DFT results

When Si lattice sites left vacant at random in CoSi2 in Fm-3m, #225 (12.1 per 100 lattice sites, or 18% of the Si sites, begun with parallel moments) is calculated with DFT-PBEsol (remark: the lattice partly rebuilt itself on relaxing; a cell changed shape, which a film might not allow; not fully relaxed), the mean absolute local magnetic moment is 0.00 μ_B and the maximum absolute atomic magnetic moment is 0.01 μ_B. When bromine transfer from adsorbed SiBr3N(CH3)2 to the Si-terminated HfSi(210) surface (b < c < a setting) to form adsorbed SiBr2N(CH3)2 is calculated with RPBE//rev-vdW-DF2 (remark: the saddle is mainly another motion than the bond's breaking; the reactant is unbound in this method, so this means little), the barrier height from the adsorbed reactant to the transition state is 0.38 eV. We ran DFT-r2SCAN on an O atom (bonded to 1 In and 2 Ga; 3.21 Å from the defect) at an O vacancy (charge 0; the missing O was bonded to 1 In and 2 Ga; nearest metals In at 1.3 Å, Ga at 1.8 Å, Ga at 2.4 Å, In at 3.3 Å and Zn at 3.5 Å) in amorphous multicomponent oxide with In, Ga and Zn cations in a mole ratio of 2:3:1 (remark: such values missed their lab check; a learned potential made the glass) and found that its nuclear quadrupole coupling constant C_Q of ¹⁷O is 4.47 MHz and its asymmetry parameter η of the electric field gradient tensor is 0.47. When the B interstitial in diamond (C) (net spin 1 μB at charge 0 and 0 μB at charge -1) is calculated with DFT-HSE06 (remark: the same atoms are lower as another defect; may be a broken-symmetry spin state; it has rearranged away from the named sites; such values missed their lab check), the Franck–Condon relaxation energy in charge state 0 after a vertical transition from charge state -1 is 0.37 eV, the Huang–Rhys factor in charge state 0, starting from the geometry of charge state -1 is 7.4, the 1D effective phonon energy ħΩ, charge 0, 0/-1 CCD is 50 meV, the Franck–Condon relaxation energy in charge state -1 after a vertical transition from charge state 0 is 0.46 eV, the Huang–Rhys factor in charge state -1, starting from the geometry of charge state 0 is 7.0 and the 1D effective phonon energy ħΩ, charge -1, 0/-1 CCD is 66 meV. When one Nb atom on free-standing monolayer 1H-MoS2 with Nb in place of one Mo is calculated with RPBE on r²SCAN+rVV10 geometries (remark: the same calculation in r2SCAN+rVV10 missed its lab check), the energy at the penetration transition state, referenced to the free atom is -0.68 eV and the energy change from an adatom on the pristine sheet to the transition state for crossing the sheet is 1.48 eV. When Al-site Sc adjacent to the Al vacancy in AlN (net spin 1 μB at charge -2 and 0 μB at charge -3, in a metastable form at charge -2) is calculated with HISS (remark: such values missed their lab check), the Franck–Condon relaxation energy in charge state -2 after a vertical transition from charge state -3 is 0.91 eV, the Huang–Rhys factor in charge state -2, starting from the geometry of charge state -3 is 16, the 1D effective phonon energy ħΩ, charge -2, -2/-3 CCD is 49 meV, the Franck–Condon relaxation energy in charge state -3 after a vertical transition from charge state -2 is 0.94 eV, the Huang–Rhys factor in charge state -3, starting from the geometry of charge state -2 is 16 and the 1D effective phonon energy ħΩ, charge -3, -2/-3 CCD is 52 meV. When a vacant N site near the interface of Si3N4 on both polar faces of Al0.25Ga0.75N (1.4 Å into the Al0.25Ga0.75N from interface 1, the metal face, (0001), of Al0.25Ga0.75N against Si3N4, at a site bonded to 4 Ga) is calculated with DFT-HSE06 (remark: one site in one model), the spin-only total magnetic moment of the supercell, charge state +3 is 0.00 μ_B and the minimum gallium–gallium separation across the vacancy in the +3 charge state is 3.76 angstrom. We ran r²SCAN on r²SCAN+rVV10 geometries on a free-standing ZrO2 slab (parent phase: monoclinic P21/c, orientation: (-111), cation layers: 6) (with 2 H2O taken up on each face, doped with 1 Sr for Zr and 1 O vacancy per 44 Å² cell, dopants in the outermost cation layer) (remark: the same calculation in r2SCAN+rVV10 missed its lab check; includes a lasting rearrangement of the host) and found that its ΔE_seg from the slab center, negative if favorable is -2.061 eV per Sr. We ran r²SCAN+rVV10 on Pt_2 cluster supported on a MoTe2 monolayer (lowest heaped or upright form) and found that its shortest intracluster Pt–Pt distance is 2.37 angstrom, its closest contact with a surface Te atom is 2.58 angstrom, its overall charge state of the cluster from Bader charge analysis is -0.58 e, its net spin magnetization of the cluster by Hirshfeld partitioning is 1.6 μ_B and its adhesion energy from a single-point free-cluster reference at the supported geometry (positive if bound) is 2.70 eV. We ran HSE06-D3(BJ)//r²SCAN+rVV10 on the reaction Ga* + Cl* + CH3OH(g) → Ga(OCH3)* + HCl(g) at a top Ga atom (originally bonded to 3 N and 2 Cl) on GaN(0001) with 75 % Cl coverage relative to top-layer Ga (1.05 nm² cell) (remark: not checked against measurements; the polar slab has an unscreened field) and found that its energy of reaction for ligand uptake is 0.17 eV. We ran r²SCAN+rVV10 on the reaction Ge-Se + H2S → Ge-SH + H-Se of one molecule with one Ge-Se bond in a-GeSe2 (at one 2.39 Å bond picked as typical, with the attacked Ge bonded to 4 Se, and the leaving Se to 1 Se and 1 Ge at an angle of 102° to the bond, with the molecule beside it, before it reacts) (remark: a learned potential made the glass) and found that its Bader charge on Ge at the site of attack is 0.96 e, its q_Bader(leaving Se) is -0.24 e, its Bader charge of the molecule-derived S is -0.06 e and its atoms-in-molecules (AIM) net charge of the transferred hydrogen is 0.02 e. When the reaction Ru(C2H5)Cp(CO)2* → Ru(C2H5)Cp(CO)* + CO* on Ru(0001) precovered with 7.5 CO per nm² (1.59 nm² cell) is calculated with harmonic transition-state theory on RPBE//rev-vdW-DF2 (remark: may be too fast, as any rise to the separated fragments isn't counted; the reactant is unbound in this method, so this means little), the log10 kf(200 °C) in s⁻¹ is 9.2, the log10 kf(300 °C) in s⁻¹ is 9.9 and the log10 kf(400 °C) in s⁻¹ is 10.4. We ran rev-vdW-DF2 on the reaction Ir(EtCp)(chd)* → Ir(EtCp)* + chd* on Ir(211) precovered with 7.7 CO per nm² (1.82 nm² cell, chd: 1,3-cyclohexadiene) (remark: this method missed its lab check on clean surfaces' barriers; an adsorbate's ring lies on the surface, and has nearly left its metal; the barrier may be far too high, as the path may not begin at the reactant's lowest pose; the saddle has no imaginary mode on a rigid slab) and found that its barrier height from the adsorbed reactant to the transition state is 1.61 eV. When the product complex of the gas-phase ligand exchange Mo(N(CH3)2)4 + AlCl3 → Mo(N(CH3)2)3Cl + Al(N(CH3)2)Cl2 (singlet) is calculated with ωB97X-V (remark: spin-contaminated), the distance between the Al and N atoms that become bonded in the reaction is 1.90 angstrom and the Mayer bond order of the new Al–N bond made by the reaction is 0.73. When the product complex for the gas-phase protonolysis reaction Rh(CH2CHCH2)(CO)2 + HBr → RhBr(CO)2 + CH3CHCH2 (singlet) is calculated with r²SCAN-D4//ωB97X-D3(BJ) (remark: not checked against measurements), the ΔH(298 K) relative to separated reactants is -108.4 kJ/mol. We ran rev-vdW-DF2 on Cu(dmap)2 adsorbed on Al-terminated θ-CuAl2(001) precovered with 5.5 C2H5 per nm² (1.83 nm² cell, dmap: 1-dimethylamino-2-propoxide) (remark: the surface itself rearranges; the layer rearranges into a higher form than its reference, and a lower one may exist; an adsorbed state may be short-lived; it may split as it lands) and found that its d(Cu–N) in the adsorbate is 2.10 angstrom.